monoclinic (P21/c) Hf0.5Zr0.5O2 with Lu on 6.25% of the cation sites and compensating vacancies on 1.56% of the O sites, clamped to the polar phase's (001) plane at -2% biaxial strain, in its own lowest orientation, one quasi-random Hf15Zr15Lu2O63 cell
functional: r2SCAN+rVV10
average Born effective charge of Lu: 3.79 e
average Born effective charge of Hf: 5.15 e
average Born effective charge of Zr: 5.25 e
average Born effective charge of O: -2.60 e

decomposition of surface-bound SiHOC(CH3)(CHC(CH3)(O)) to adsorbed acetylacetonate and adsorbed SiH on rhodium (111), acac: acetylacetonate
functional: harmonic transition-state theory on r2SCAN+rVV10//rev-vdW-DF2
remark: the same calculation in rev-vdW-DF2 missed its lab check on barriers; the saddle has no imaginary mode on a rigid slab; the slab's lower magnetic state isn't used
log10 of the forward rate constant in s⁻¹ at 200 °C: 5.0
log10 of the forward rate constant in s⁻¹ at 300 °C: 6.3
log10 of the forward rate constant in s⁻¹ at 400 °C: 7.3
log10 of the reverse rate constant in s⁻¹ at 300 °C, per site at unit coverages: 8.7

12.5% Ce-substituted polar orthorhombic ZrO2 (Pca21) with layer-by-layer dopant filling of adjacent cation planes normal to a, relaxed lattice, Zr28Ce4O64 simulation cell
functional: r2SCAN+rVV10
effective CN of Ce: 6.7
average length of bonds to Ce: 2.265 Å
effective CN of Zr: 6.7
average length of bonds to Zr: 2.152 Å
effective CN of O: 3.4
average length of bonds to O: 2.161 Å

a-Ga-Zn-O (cation ratio Ga:Zn = 1:1), O atom (bonded to 2 Ga and 1 Zn; 2.25 Å from the defect) at an O vacancy (charge +2; the missing O was bonded to 2 Ga and 2 Zn; nearest metals Ga at 1.8 Å, Ga at 2.4 Å, Zn at 2.5 Å, Zn at 2.8 Å and Zn at 2.8 Å)
functional: DFT (r2SCAN)
remark: such values missed their lab check; a learned potential made the glass; includes a lasting rearrangement of the glass
oxygen-17 quadrupolar coupling C_Q: 6.58 MHz
EFG asymmetry parameter η: 0.52